- Pd3Te2Se6 [R-3, no. 148]: r²SCAN colour parameter L* 72, redness (a*) 1, b* (CIELAB color) 4, metric chroma C*_ab 4